First-principles data

When a Mn-on-Si substitution (Mn_Si) in 3C-SiC (spin magnetic moments of 2 and 3 μB in charge states +1 and 0, respectively) is calculated with DFT (r2SCAN) (remark: such values missed their lab check), the photoluminescence linewidth at 0 K for recombination of a valence-band hole with the defect in charge state 0 is 0.37 eV. We ran HISS on a near-interface V_Ga-H defect in an Al2O3/GaN(0001) stack (0.8 Å inside GaN from interface 1, Al2O3/GaN on the (0001) Ga face) (remark: one site in one model; includes a wider rearrangement of the stack; the same calculation in HSE06 missed its lab check) and found that its thermodynamic charge transition level ε(+4/+3) referenced to the GaN valence band maximum is 1.09 eV, its thermodynamic charge transition level ε(+3/+2) referenced to the GaN valence band maximum is 1.52 eV and its thermodynamic charge transition level ε(+2/-1) referenced to the GaN valence band maximum is 1.82 eV. We ran HSE06 ΔSCF on r2SCAN+rVV10 geometries on a surface Hf atom (bonded to 5 O and 2 F, and to F of the adsorbate; 1.3 Å below the adsorbate-free surface's top heavy atom) beside reacted NF3 (split into NO (with O from the slab, with no bond to the surface) and 3 × F (on Hf)) on HfO2(001) (monoclinic, fluorinated, bridging F: 7.6 nm⁻²) (adsorption density 0.95 nm⁻²) (remark: its lab check passed, but had no case like this; one of several forms of this termination; the surface is metastable, as it has a lower form; other products may be lower; less sure for a transition metal in a compound) and found that its Hf 4f7/2 core-level shift with respect to the substrate line is 0.47 eV. When an O atom (bonded to 2 Ga and 1 Zn at 1.83 to 1.95 Å) in amorphous In-Ga-Zn oxide (In:Ga:Zn = 1:3:6) (defect-free, quenched sample 5) is calculated with LAK on r2SCAN geometries (remark: such values missed their lab check; a learned potential made the glass), the ¹⁷O quadrupolar coupling constant C_Q is 4.72 MHz.